DFT results

Formula & Symmetry & Case & Method & Remark & Result \\
\hline
gallium aluminum phosphide GaAl3P4 & P-43m & Sn at the Al position (Sn_{Al}), chemically ordered alloy & HSE06 & - & Sn–P nearest-neighbour bond length for charge +1 2.49 Å; magnitude of the Sn displacement from its lattice site for defect charge +1 0.00 Å \\
reaction Ir(C2H4)2(Cp)* → Ir(cyclo[CCHCHCHCH])(C2H4)2* + H* on Ir(111) precovered with 3.7 NH per nm² & - & 1.61 nm² surface supercell & rev-vdW-DF2 & the layer has a lower arrangement that the search missed; the layer rearranges into a lower form than its reference; the search may have missed a lower arrangement of the layer & C-H separation at the saddle point for the dissociating bond 1.49 Å; rigid-slab imaginary frequency at the first-order saddle point, given as a positive number 692 cm⁻¹; transition-state net Bader charge of the adsorbate -0.02 e; ZPVE correction to the forward barrier height -0.20 eV \\
m-ZrO2 & - & Ti–Sc defect pair (Ti_{Zr}–Sc_{Zr}), charge 0, spin 1/2, about C1 symmetry, nucleus: Zr with 7 O at 2.06 to 2.26 Å, 2.26 Å from the atom with the most spin & r2SCAN on HSE06 geometries & a lower, rearranged state exists; the isotropic part is numerically unsure by about 3 MHz; the isotropic part lacks core polarization; in a test radical the isotropic part was over 25% off the all-electron value & isotropic component of the ⁹¹Zr hyperfine tensor 8.47 MHz \\
SiC & P63mc & wurtzite structure, in tension along [0001], other stresses relaxed & r2SCAN & - & length of the most stretched Si–C bond at 0% tensile strain 1.897 Å; length of the most stretched Si–C bond at 1% tensile strain 1.911 Å; length of the most stretched Si–C bond at 2.5% tensile strain 1.934 Å; length of the most stretched Si–C bond at 5% tensile strain 1.977 Å; length of the most stretched Si–C bond at 7.5% tensile strain 2.028 Å; length of the most stretched Si–C bond at 10% tensile strain 2.086 Å \\
Si monovacancy in the vicinity of the Si0.75Ge0.25(001)/SiO2 interface with Si0.75Ge0.25 biaxially strained to the Si lattice parameter & - & Si0.75Ge0.25 side of interface 1, d = 2.2 Å, NN = 1 Ge + 3 Si & r2SCAN & one site in one model; includes a wider rearrangement of the stack; the carrier is trapped on other atoms nearby; its rebonding leaves an atom further out short of a bond; not converged with the cell's size; the same calculation in HSE06 missed its lab check & trap energy E_T − E_V for the 0/-1 transition, with respect to the Si0.75Ge0.25 valence band 0.52 eV \\
intermetallic TiAl & P4/mmm & unsupported (111) film with a thickness of 1.39 nm, made, 6 atomic layers thick, transport along [11-2] at 300 K, indices refer to the four-atom unit cell & r2SCAN & not checked against measurements; a lower magnetic state may have been missed; magnetic here, unlike the bulk, perhaps spuriously & ballistic conductance normalised to width 8.06 G₀/nm; ballistic conductance normalised to cross-sectional area 0.450 ×10¹⁵ S/m²; ballistic G/A as a fraction of the bulk value 0.566; conductivity normalised by its bulk value at the same constant τ 0.469; majority-spin fraction of the ballistic conductance 56 % \\
rocksalt (RS) GaN supercell with 18.8 substitutional Ca atoms per 100 cation sites and 6.25 compensating vacancies per 100 N sites & - & zero pressure, one Ga39Ca9N45 SQS & r2SCAN+rVV10 & this method missed its lab check & energy above the wurtzite phase 421.5 meV per formula unit \\
the reaction CH2NH* → CH2* + NH* on Al-terminated NiAl(100) & - & - & rev-vdW-DF2 & not checked against measurements & energy change of the surface reaction, each species adsorbed on its own -0.41 eV \\
cubic Sc2O3 & Ia-3 & H–N defect pair (H_{i}–N_{O}), minimum-energy configuration at every charge state & HSE06 & not checked against measurements & defect relaxation volume for q = 0 3.3 Å^3; minimum dE_f/dε over defect orientations for biaxial tensile strain in the (001) plane, charge state 0 -56 meV/%; (dE_f/dε_∥)_max over orientations, (001) biaxial strain, tension positive, q = 0 -21 meV/%; strain derivative of the defect formation energy for uniaxial stress along [110] (tensile strain positive), charge state 0, minimum over defect orientations -39 meV/%; strain sensitivity of the defect formation energy under [110] uniaxial tensile stress, signed maximum over orientations (q = 0) 2 meV/% \\
single Mg adatom on α-cristobalite SiO2(101) with 4.9 single silanols per nm² & - & no chemical reaction with the support & HSE06+D3(BJ)//r2SCAN+rVV10 & the same calculation in r2SCAN+rVV10 missed its lab check & binding energy relative to the free atom (positive = bound) 0.31 eV \\
aqueous [La(C6H6O7)(H2O)7]⁺ & - & capped square antiprismatic, singlet, ligand bound by 2 carboxyl O, protonated at alcohol O and carboxyl O; ligand, in any protonation state: citrate & ωB97M-V/SMD//B3LYP-D4 with no outer waters & - & IAO charge on La 1.67 e; intrinsic atomic orbital charge on the citrate ligand -1.51 e; mean IAO fragment charge per aquo ligand 0.12 e; most positive IAO partial charge among the hydrogen atoms 0.428 e \\
Ag at the (11-24)[1-100] symmetric tilt grain boundary in hcp Ru & - & 1.55 solute atoms per nm² & PBEsol & the same calculation in r2SCAN missed its lab check & most negative segregation energy among the sites, from the most stable site in bulk Ru (negative = attractive) -1.20 eV \\